Calculated properties

Y2RuCu (Fm-3m), (111) surface
functional: DFT (r2SCAN)
remark: on (111), C next to Y, H to Ru and Y
barrier to splitting gaseous CH4 in r2SCAN: 0.73 eV
barrier to splitting adsorbed CH4 in r2SCAN: 0.93 eV
transition-state energy for splitting CH4 in r2SCAN: 0.73 eV
energy of CH4's fragments side by side in r2SCAN: -0.20 eV

Pd13 Te3 (Fd-3m), (1 1 0)-oriented surface
functional: DFT (r2SCAN)
remark: on the Pd4Te side of (110), next to Pd
barrier to splitting gaseous CH4 in r2SCAN: 0.59 eV
barrier to splitting adsorbed CH4 in r2SCAN: 0.79 eV
transition-state energy for splitting CH4 in r2SCAN: 0.59 eV
energy of CH4's fragments side by side in r2SCAN: 0.09 eV

Ga1 Nb1 Sb1 (P4/nmm), (1 0 0)-oriented surface
functional: DFT (r2SCAN)
remark: on (100), next to Nb
barrier to splitting gaseous CH4 in r2SCAN: 0.15 eV
barrier to splitting adsorbed CH4 in r2SCAN: 0.46 eV
transition-state energy for splitting CH4 in r2SCAN: 0.15 eV
energy of CH4's fragments side by side in r2SCAN: -0.81 eV

Zn2TiON2 (Cmc21), (010) surface
functional: DFT (r2SCAN)
remark: on (010), C next to Ti, H to O and Ti
barrier to splitting gaseous CH4 in r2SCAN: 0.32 eV
barrier to splitting adsorbed CH4 in r2SCAN: 0.89 eV
transition-state energy for splitting CH4 in r2SCAN: 0.32 eV

Ir2 Sn1 Te1 Ti2 (P-4m2), (1 1 2)-oriented surface
functional: DFT (r2SCAN)
remark: on (112), C next to Ti, H to Ir and Ti
barrier to splitting gaseous CH4 in r2SCAN: 0.29 eV
barrier to splitting adsorbed CH4 in r2SCAN: 0.59 eV
transition-state energy for splitting CH4 in r2SCAN: 0.29 eV

Co2Si-type distrontium germanide, (0 0 1)-oriented surface
functional: DFT (r2SCAN)
remark: on (001), C next to Sr, H to Ge and Sr
barrier to splitting gaseous CH4 in r2SCAN: 0.86 eV
barrier to splitting adsorbed CH4 in r2SCAN: 0.99 eV
transition-state energy for splitting CH4 in r2SCAN: 0.86 eV
energy of CH4's fragments side by side in r2SCAN: 0.11 eV

Si1 Ti1 Y1 (P4/nmm), (0 0 1)-oriented surface
functional: DFT (r2SCAN)
remark: on (001), C next to Y, H to Si and Y
barrier to splitting gaseous CH4 in r2SCAN: 1.06 eV
barrier to splitting adsorbed CH4 in r2SCAN: 1.16 eV
transition-state energy for splitting CH4 in r2SCAN: 1.06 eV
energy of CH4's fragments side by side in r2SCAN: 0.29 eV

Fe1 Si1 Ta4 (P4/mcc), (2 1 1)-oriented surface
functional: DFT (r2SCAN)
remark: on (211), next to Ta
barrier to splitting gaseous CH4 in r2SCAN: 0.20 eV
barrier to splitting adsorbed CH4 in r2SCAN: 0.56 eV
transition-state energy for splitting CH4 in r2SCAN: 0.20 eV
energy of CH4's fragments side by side in r2SCAN: -0.89 eV

SrO (strontia) (P63/mmc), (11-212)-oriented surface
functional: DFT (r2SCAN)
remark: on (1 1 −2 12), C next to Sr, H to O and Sr
barrier to splitting gaseous CH4 in r2SCAN: 0.37 eV
barrier to splitting adsorbed CH4 in r2SCAN: 0.57 eV
transition-state energy for splitting CH4 in r2SCAN: 0.37 eV

Ca1 O4 Y2 (Cmcm), (1 3 0)-oriented surface
functional: DFT (r2SCAN)
remark: on (130), C next to Y, H to O and Y
barrier to splitting gaseous CH4 in r2SCAN: 0.68 eV
barrier to splitting adsorbed CH4 in r2SCAN: 0.87 eV
transition-state energy for splitting CH4 in r2SCAN: 0.68 eV

TiSi15C16 (P3m1), (10-10) surface
functional: DFT (r2SCAN)
remark: on the TiSi3C4 side of (10−10), C next to Ti, H to C and Ti
barrier to splitting gaseous CH4 in r2SCAN: 0.14 eV
barrier to splitting adsorbed CH4 in r2SCAN: 0.62 eV
transition-state energy for splitting CH4 in r2SCAN: 0.14 eV

forsterite (Mg2SiO4) (Pnma), (010) surface
functional: DFT (r2SCAN)
remark: on (010), C next to Mg, H to O
barrier to splitting gaseous CH4 in r2SCAN: 1.25 eV
barrier to splitting adsorbed CH4 in r2SCAN: 1.59 eV
transition-state energy for splitting CH4 in r2SCAN: 1.25 eV
energy of CH4's fragments side by side in r2SCAN: 1.04 eV

Al2 Ni1 Rh1 Th1 (P4/nmm), (1 1 2)-oriented surface
functional: DFT (r2SCAN)
remark: on (112), C next to Th, H to Rh and Th
barrier to splitting gaseous CH4 in r2SCAN: 0.69 eV
barrier to splitting adsorbed CH4 in r2SCAN: 0.95 eV
transition-state energy for splitting CH4 in r2SCAN: 0.69 eV
energy of CH4's fragments side by side in r2SCAN: -0.10 eV

As7 Ga6 Ir1 Li2 (C2), (1 0 1)-oriented surface
functional: DFT (r2SCAN)
remark: on (101), C next to Ga, H to Ga and Ir
barrier to splitting gaseous CH4 in r2SCAN: 1.71 eV
barrier to splitting adsorbed CH4 in r2SCAN: 1.83 eV
transition-state energy for splitting CH4 in r2SCAN: 1.71 eV
energy of CH4's fragments side by side in r2SCAN: 0.47 eV

Na2ZnSiO4 (sodium zinc orthosilicate) (Pc), (0 1 0)-oriented surface
functional: DFT (r2SCAN)
remark: on (010), C next to Zn, H to O and Zn
barrier to splitting gaseous CH4 in r2SCAN: 1.14 eV
barrier to splitting adsorbed CH4 in r2SCAN: 1.31 eV
transition-state energy for splitting CH4 in r2SCAN: 1.14 eV

As6 Ca6 Cu5 Ni1 (P-62m), (11-22)-oriented surface
functional: DFT (r2SCAN)
remark: on the NiCu2As3 side of (11−22), C next to Ca and Ni, H to Ni
barrier to splitting gaseous CH4 in r2SCAN: 0.14 eV
barrier to splitting adsorbed CH4 in r2SCAN: 0.32 eV
transition-state energy for splitting CH4 in r2SCAN: 0.14 eV

Li8HfO6 (P63cm), (10-10) surface
functional: DFT (r2SCAN)
remark: on (10−10), C next to Li, H to Li and O
barrier to splitting gaseous CH4 in r2SCAN: 0.80 eV
barrier to splitting adsorbed CH4 in r2SCAN: 0.94 eV
transition-state energy for splitting CH4 in r2SCAN: 0.80 eV

As2 Ga1 Rh3 (Pnma), (0 3 1)-oriented surface
functional: DFT (r2SCAN)
remark: on (031), next to Rh
barrier to splitting gaseous CH4 in r2SCAN: 1.17 eV
barrier to splitting adsorbed CH4 in r2SCAN: 1.25 eV
transition-state energy for splitting CH4 in r2SCAN: 1.17 eV

Cu1 Ir1 Li1 Zn3 (P3m1), (11-20)-oriented surface
functional: DFT (r2SCAN)
remark: on (11−20), next to Ir
barrier to splitting gaseous CH4 in r2SCAN: 0.77 eV
barrier to splitting adsorbed CH4 in r2SCAN: 0.88 eV
transition-state energy for splitting CH4 in r2SCAN: 0.77 eV
energy of CH4's fragments side by side in r2SCAN: 0.23 eV

Hf3 Sc1 Ti5 (P-62m), (10-10)-oriented surface
functional: DFT (r2SCAN)
remark: on the HfTi2 side of (10−10), next to Ti
barrier to splitting gaseous CH4 in r2SCAN: 0.25 eV
transition-state energy for splitting CH4 in r2SCAN: 0.25 eV
energy of CH4's fragments side by side in r2SCAN: -1.06 eV

Co2GaSb (C2/m), (001) surface
functional: DFT (r2SCAN)
remark: on (001), next to Co
barrier to splitting gaseous CH4 in r2SCAN: 0.02 eV
barrier to splitting adsorbed CH4 in r2SCAN: 0.57 eV
transition-state energy for splitting CH4 in r2SCAN: 0.02 eV
energy of CH4's fragments side by side in r2SCAN: -0.45 eV

Heusler Ni2HfSn, (1 1 0)-oriented surface
functional: DFT (r2SCAN)
remark: on (110), C next to Hf, H to Hf and Ni
barrier to splitting gaseous CH4 in r2SCAN: 0.49 eV
barrier to splitting adsorbed CH4 in r2SCAN: 0.77 eV
transition-state energy for splitting CH4 in r2SCAN: 0.49 eV
energy of CH4's fragments side by side in r2SCAN: -0.50 eV

Er11Ni8Bi11 (C2), (001) surface
functional: DFT (r2SCAN)
remark: on (001), C next to Ni, H to Er and Ni
barrier to splitting gaseous CH4 in r2SCAN: 0.25 eV
barrier to splitting adsorbed CH4 in r2SCAN: 0.46 eV
transition-state energy for splitting CH4 in r2SCAN: 0.25 eV
energy of CH4's fragments side by side in r2SCAN: -0.08 eV

Sc3 Sn3 Zr2 (P63/mcm), (0001)-oriented surface
functional: DFT (r2SCAN)
remark: on (0001), next to Zr
barrier to splitting gaseous CH4 in r2SCAN: 0.42 eV
barrier to splitting adsorbed CH4 in r2SCAN: 0.67 eV
transition-state energy for splitting CH4 in r2SCAN: 0.42 eV